Compound & Space group & System & Method & Remark & Isotropic part of the ¹³⁹La hyperfine tensor [MHz] & Axial component T of the ¹³⁹La A-tensor (A∥ = a$_{iso}$ + 2T) [MHz] \\
\hline
hexagonal lanthanum oxide & P$\bar{3}$m1 & complex formed by an oxygen vacancy defect and aluminum replacing lanthanum ($\mathrm{v_{O}}$–$\mathrm{Al_{La}}$), charge -2, spin 1, on the O site with 4 La at a mean 2.39 Å, about C1 symmetry, nucleus: La with 7 O at 2.32 to 2.73 Å, 6.76 Å from the atom with the most spin & PBEsol on HSE06 geometries & hardly checked against measurements for such a metal; the ground state is unsure; probably depends on the cell's size; the orbital term is left out, and may be large; the isotropic part lacks core polarization & 16.4 & -0.33 \\